amorphous InGaZnO4 (a-InGaZnO4), O atom (bonded to 1 In, 2 Ga and 1 Zn; 3.36 Å from the defect) at an O vacancy holding one H (charge +1; as H on metal; the missing O was bonded to 1 In, 1 Ga and 2 Zn; nearest metals Ga at 2.0 Å, Zn at 2.2 Å, Zn at 2.4 Å, In at 3.0 Å and Ga at 3.1 Å) | DFT (r2SCAN) (remark: such values missed their lab check; a learned potential made the glass; the sign means little, as η is near 1) | ¹⁷O quadrupole coupling constant (C_Q) 1.96 MHz | η (EFG) 0.92